compound, case, method, result
antipolar orthorhombic (Pbca) ZrO2 with Y on 3.12% of the cation sites and Cl on 1.56% of the anion sites, "stress-free, one quasi-random Zr31YO63Cl cell", r²SCAN+rVV10, Y effective coordination number 6.9; average bond length of Y 2.288 Å; Zr effective coordination number 6.7; average bond length of Zr 2.151 Å; O effective coordination number 3.4; average bond length of O 2.151 Å
"Y-P co-doped Pbcn HfO2 (3.12 cat.% Y, 3.12 cat.% P)", "zero stress, one Hf30YPO64 special quasirandom structure (SQS)", r²SCAN+rVV10, Y effective coordination number 5.8; average bond length of Y 2.221 Å; Hf effective coordination number 5.7; average bond length of Hf 2.076 Å; P effective coordination number 4.0; average bond length of P 1.583 Å
antipolar Pbca-HfO2 with 12.5% of the host cations replaced by yttrium and 6.25% by molybdenum, "zero stress, one Hf26Y4Mo2O64 special quasirandom structure (SQS)", r²SCAN+rVV10, Y effective coordination number 6.8; average bond length of Y 2.263 Å; Hf effective coordination number 6.7; average bond length of Hf 2.132 Å; Mo effective coordination number 5.8; average bond length of Mo 1.944 Å